First-principles data

## Ti2FeSb in P21/m
r2SCAN results
largest spin moment within a sphere: 2.31 μB

## calcium lanthanum aluminum nitride (Ca2LaAlN) in #123
r2SCAN results
elastic constant (C11): 95.0 GPa
elastic constant (C12): 32.2 GPa
elastic constant (C13): 39.2 GPa
elastic constant (C33): 125 GPa
elastic constant (C44): 42.5 GPa
elastic constant (C66): 37.7 GPa

## lanthanum rhodium arsenide (LaRh2As2) in #12
r2SCAN results
mean Bader charge (La): 1.63 e
mean Bader charge (Rh): -0.49 e
mean Bader charge (As): -0.33 e

## Mg(IO3)Cl in #64
r2SCAN+rVV10 results
quadrupole coupling size (I): 972 MHz
highest NQR line (I): 290 MHz
field gradient Vzz (Cl): -6.24 ×10²¹ V/m²
field gradient's asymmetry (Cl): 0.85
quadrupole coupling size (Cl): 12.3 MHz
highest NQR line (Cl): 6.86 MHz

## SrMn3(CO3)4 in #155
r2SCAN+U results
quadrupole coupling size (Mn): 8.13 MHz
highest NQR line (Mn): 2.24 MHz

## strontium platinum germanide (Sr2PtGe3) in #25
r2SCAN results
mean Bader basin volume (Sr): 19.7 Å³
mean Bader basin volume (Pt): 30.3 Å³
mean Bader basin volume (Ge): 26.3 Å³

## francium sodium europium bromide (Fr2NaEuBr6) in #225
r2SCAN+rVV10 results
nearest neighbours (Eu–Br): 2.83 Å
nearest neighbours (Na–Br): 2.85 Å
nearest neighbours (Fr–Br): 4.01 Å

## CsBi4F13 in I-4
r2SCAN results
mean electron mass: 2.00 m_e

## CaPd3Rh4O12 in Im-3
r2SCAN results
plasma frequency: 1.51 eV
rms Fermi velocity: 1.31 ×10⁵ m/s
resistivity times mean free path: 31.9 ×10⁻¹⁶ Ω m²
spin polarisation of current: -61 %

## rubidium lithium aluminum oxide (Rb2Li3AlO4) in #72
HSE06 results
calculated band gap: 5.73 eV

## Sr2RhPd4Sn3 in P-4m2
r2SCAN results
unscreened plasma energy of free electrons: 4.23 eV
least unscreened plasma energy over polarisations: 2.83 eV
lowest plasmon: 12.20 eV
plasmonic quality −ε1/ε2 at 633 nm: 0.64
sunlight absorbed by an opaque piece: 36 %
daylight through a 10 nm film: 39 %

## intermetallic TiV4W3 in #123
r2SCAN results
interband ε2 (0.5 eV): 54
interband ε2 (0.75 eV): 50
interband ε2 (1 eV): 37
interband ε2 (1.25 eV): 25
interband ε2 (1.5 eV): 21
interband ε2 (2 eV): 23